Simulation summary

the gas-phase ligand exchange Al(CH3CH(CH3)O)(CH3)2 + Ga(CH3)3 → Al(CH3)3 + Ga(CH3CH(CH3)O)(CH3)2 by collision-limit rate theory on PBE0-D3(BJ)//ωB97X-D3(BJ) (remark: not checked against measurements; no saddle was found, and the real rate may be far lower) -> log10 k_∞ at 100 °C (upper limit, k_∞ in cm³ molecule⁻¹ s⁻¹) -17.7, log10 k_∞ at 200 °C (upper limit, k_∞ in cm³ molecule⁻¹ s⁻¹) -16.0, log10 k_∞ at 300 °C (upper limit, k_∞ in cm³ molecule⁻¹ s⁻¹) -14.8, log10 k_∞ at 400 °C (upper limit, k_∞ in cm³ molecule⁻¹ s⁻¹) -14.0
a free-standing (0001) film of 4 cation layers cut from hexagonal (P-3m1) La2O3, indexed on a 3.9 × 3.9 × 6.1 Å cell, 2×2 cell, with 1 × (O replaced by 2 Cl) on each face per 53 Å² cell by HSE06 on r2SCAN+rVV10 geometries (remark: not checked against measurements; the film left that phase as it relaxed, and what it became depends on the search; the k-mesh can miss a band edge) -> VBM depth below the mean vacuum level of the two faces 7.33 eV, E_vac − E_CBM averaged over both faces 2.51 eV, theoretical band-gap energy (counting any surface states) 4.82 eV
ordinary Ga–O bond near the interface between the Al2O3 film and the GaN(0001) surface, 0.1 Å into the amorphous Al2O3 from interface 1, the Ga face, (0001), of GaN against Al2O3, total charge 0, reaction: Ga-O + H2O → Ga-OH + H-O by HISS (remark: one path at one site in one model; an end point may not be fully relaxed; the path dips below its start; not checked against measurements) -> energy change of the reaction (products minus reactants) -0.13 eV
reaction CCHCHCC* → CHCHC* + C2* on Al/Cu-terminated η2-CuAl(001) (axes b < c < a) by harmonic transition-state theory on r2SCAN+rVV10//rev-vdW-DF2 (remark: the same calculation in rev-vdW-DF2 missed its lab check on barriers) -> log10(k_f/s⁻¹) at 200 °C -5.1, log10(k_f/s⁻¹) at 300 °C -2.0, log10(k_f/s⁻¹) at 400 °C 0.1, log10 of the reverse rate constant in s⁻¹ at 300 °C, per site at unit coverages 8.0
indium gallium oxide (amorphous, 1 In per 1 Ga), O atom (bonded to 3 In and 1 Ga; 2.85 Å from the defect) at an O vacancy holding one H (charge -1; as H on metal; the missing O was bonded to 2 In and 2 Ga; nearest metals Ga at 2.3 Å, In at 2.3 Å, Ga at 2.5 Å, In at 2.7 Å and Ga at 2.8 Å) by HSE06 on r2SCAN geometries (remark: such values missed their lab check; a learned potential made the glass; it may ionize in a larger cell; metals trap two of the electrons, and in HSE06 such forms are almost never as stable as charge +1) -> electric quadrupole coupling constant C_Q of the O-17 nucleus -3.52 MHz
Hf(NMe2)4 adsorbed on hydroxylated monoclinic ZrO2(-111), with 2.3 terminal OH, 2.3 bridging OH and 2.3 H2O per nm², coverage 0.75 per nm², reacted: HfC8H25N4 (with H from the surface, on O and Zr) by rev-vdW-DF2//r2SCAN+rVV10 (remark: not checked against measurements; other products may be lower) -> reactive adsorption energy from the gas (negative if exothermic) -2.74 eV
breaking of the Si-O bond in a cluster model of SiO2, Si(OSiH3)(OH)2-OSiH3, on reaction with F⁻ in the aqueous phase, 4 further explicit waters, etchant at 1 mol/L, associative path by r2SCAN-D4/SMD//B3LYP-D4 (remark: this method missed its lab check; the change with temperature is unreliable) -> log10 of the per-bond transition state theory rate in s⁻¹ at 80 °C in 1 M etchant 3.7
AlN, (Hf(Al)–V(N)) defect complex, net spin 1 μB at charge -1 and 0 μB at charge -2 by DD-r2SCAN -> ΔQ in the one-dimensional configuration coordinate diagram (-1/-2) 1.23 amu^½ Å, largest atom displacement on changing charge state, -1/-2 0.10 Å